First-principles data

When a (111)-oriented film of Au₃Cu (approximately 9 Å thick, with Ni on the outermost Au sites) is calculated with PBEsol, the mean nearest-neighbor separation is 2.516 angstrom, the height difference Δz between the highest and lowest atoms is 6.480 angstrom and the nearest-neighbour separation between a substitutional atom and the host film is 2.495 angstrom. When the (010) surface of TaNbB2 (Amm2) (4.9 Å film) is calculated with PBEsol, the mean nearest-neighbor separation is 2.062 angstrom, the slab thickness d between the centres of the outermost atoms is 3.129 angstrom and the minimum atomic pair distance r_min is 1.780 angstrom. We ran PBEsol on the fcc Al(3 1 1) surface (3.6-Å-thick slab) and found that its mean nearest-neighbor separation is 2.774 angstrom, its slab thickness d between the centres of the outermost atoms is 2.458 angstrom and its minimum atomic pair distance r_min is 2.774 angstrom. We ran PBEsol on the Cu₂InGaO₄(101̄0) surface (P3̄m1) (5.4-Å-thick slab) and found that its mean nearest-neighbor separation is 1.876 angstrom, its slab thickness d between the centres of the outermost atoms is 4.821 angstrom and its minimum atomic pair distance r_min is 1.824 angstrom. We ran PBE on the Li₃Bi(0001) surface (P6₃/mmc) (12.8-Å-thick slab) and found that its mean nearest-neighbor separation is 2.741 angstrom, its slab thickness d between the centres of the outermost atoms is 10.95 angstrom and its minimum atomic pair distance r_min is 2.644 angstrom. When the (100) surface of Sr2MoRuO6 (I4/m) (5.6 Å film) is calculated with PBE, the mean nearest-neighbor separation is 1.973 angstrom, the slab thickness d between the centres of the outermost atoms is 5.323 angstrom and the minimum atomic pair distance r_min is 1.767 angstrom. When a nanosheet of BP (P6̄m2) (2-layer) is calculated with rev-vdW-DF2, the mean nearest-neighbor separation is 1.855 angstrom, the height difference Δz between the highest and lowest atoms is 3.643 angstrom and the average interlayer spacing is 3.629 angstrom. We ran r2SCAN+D3(BJ) on a nanosheet of O1-CoO₂ (P3̄m1) (4-layer) and found that its mean nearest-neighbor separation is 1.857 angstrom, its height difference Δz between the highest and lowest atoms is 14.80 angstrom and its average interlayer spacing is 4.311 angstrom. When the NiAs-type ZrTe(112̄0) surface (7.5-Å-thick slab) is calculated with PBE, the mean nearest-neighbor separation is 2.827 angstrom, the slab thickness d between the centres of the outermost atoms is 6.184 angstrom and the minimum atomic pair distance r_min is 2.751 angstrom. We ran PBE on the In₂AsSb(1 0 0) surface (Pmn2₁) (6.8-Å-thick slab) and found that its mean nearest-neighbor separation is 2.717 angstrom, its slab thickness d between the centres of the outermost atoms is 5.239 angstrom and its minimum atomic pair distance r_min is 2.652 angstrom. We ran PBEsol on the TiPdSi₂(0 1 0) surface (Pmc2₁) (4.8-Å-thick slab) and found that its mean nearest-neighbor separation is 2.412 angstrom, its slab thickness d between the centres of the outermost atoms is 3.966 angstrom and its minimum atomic pair distance r_min is 2.352 angstrom. When the (11-20) surface of VNbCN (P3m1) (5.8 Å film) is calculated with PBEsol, the mean nearest-neighbor separation is 1.984 angstrom, the slab thickness d between the centres of the outermost atoms is 4.320 angstrom and the minimum atomic pair distance r_min is 1.879 angstrom. We ran PBE on a nanosheet of BiSbSeS₂ and found that its mean nearest-neighbor separation is 2.728 angstrom, its height difference Δz between the highest and lowest atoms is 6.974 angstrom, its cell length a is 6.976 angstrom, its lattice constant b is 7.000 angstrom, its average nearest-neighbor distance around S (CN = 3) is 2.785 angstrom and its average nearest-neighbor distance around Se (CN = 3) is 2.899 angstrom. When the (001) surface of HfTiN2 (Pmmn) (12.5 Å film) is calculated with PBE, the mean nearest-neighbor separation is 2.138 angstrom, the slab thickness d between the centres of the outermost atoms is 10.64 angstrom and the minimum atomic pair distance r_min is 2.058 angstrom. We ran PBEsol on the GaAlAs₂(0 1 0) surface (Cm) (4.0-Å-thick slab) and found that its mean nearest-neighbor separation is 2.406 angstrom, its slab thickness d between the centres of the outermost atoms is 2.538 angstrom and its minimum atomic pair distance r_min is 2.402 angstrom. We ran PBE on the LuNbO₄(0 0 1) surface (P2/c) (5.2-Å-thick slab) and found that its mean nearest-neighbor separation is 1.921 angstrom, its slab thickness d between the centres of the outermost atoms is 4.522 angstrom and its minimum atomic pair distance r_min is 1.842 angstrom. We ran PBE+D3(BJ) on a nanosheet of SO₆I₂ (C2/c) (1 monolayer) and found that its mean nearest-neighbor separation is 1.723 angstrom, its height difference Δz between the highest and lowest atoms is 1.808 angstrom, its cell length a is 4.676 angstrom and its lattice constant b is 15.32 angstrom. We ran PBE on the hcp Ru(101̄0) surface (14.1-Å-thick slab) and found that its mean nearest-neighbor separation is 2.641 angstrom, its slab thickness d between the centres of the outermost atoms is 12.36 angstrom and its minimum atomic pair distance r_min is 2.624 angstrom. We ran r²SCAN on the Ta₃WMo₂(0 1 0) surface (Amm2) (8.0-Å-thick slab) and found that its mean nearest-neighbor separation is 2.594 angstrom, its slab thickness d between the centres of the outermost atoms is 6.275 angstrom and its minimum atomic pair distance r_min is 2.442 angstrom. When the (010) surface of TaW (Cmmm) (6.9 Å film) is calculated with PBE, the mean nearest-neighbor separation is 2.761 angstrom, the slab thickness d between the centres of the outermost atoms is 4.667 angstrom and the minimum atomic pair distance r_min is 2.723 angstrom. We ran PBEsol on the EuMnCoAs₂(1 0 0) surface (I4̄m2) (7.9-Å-thick slab) and found that its mean nearest-neighbor separation is 2.417 angstrom, its slab thickness d between the centres of the outermost atoms is 6.511 angstrom and its minimum atomic pair distance r_min is 2.229 angstrom. When a (0001)-oriented film of In (approximately 8 Å thick, with Ge on the outermost In sites) is calculated with PBEsol, the mean nearest-neighbor separation is 3.015 angstrom, the height difference Δz between the highest and lowest atoms is 4.672 angstrom and the nearest-neighbour separation between a substitutional atom and the host film is 3.015 angstrom. When the CdSnTe₃(112̄0) surface (R3m) (8.9-Å-thick slab) is calculated with PBE, the mean nearest-neighbor separation is 2.867 angstrom, the slab thickness d between the centres of the outermost atoms is 8.257 angstrom and the minimum atomic pair distance r_min is 2.798 angstrom. When the Ta₂NbSi₆(0 0 1) surface (C222) (19.7-Å-thick slab) is calculated with PBEsol, the mean nearest-neighbor separation is 2.571 angstrom, the slab thickness d between the centres of the outermost atoms is 17.66 angstrom and the minimum atomic pair distance r_min is 2.527 angstrom.